DFT results

rutile TiO2 (P42/mnm, #136), Cr incorporated on the Ti sublattice, charge +1, spin 1/2, about C1 symmetry, nucleus: Cr with 6 O at 1.62 to 2.25 Å, part of the defect and with the most spin / hybrid DFT (HSE06) (remark: transition-metal guests' couplings missed their lab check; the orbital term is left out, and may be large) / ⁵³Cr hyperfine tensor eigenvalue with the smallest absolute value: 3.17 MHz / second-strongest principal component of the chromium-53 hyperfine interaction: -4.03 MHz / ⁵³Cr principal hyperfine coupling constant (largest in magnitude): 81.9 MHz / core spin-polarisation contribution to the ⁵³Cr Fermi contact term: 65.3 MHz